tetragonal Th2AsO2I (No. 99) was studied in LDA, where its volume equals 20.3 Å^3/atom.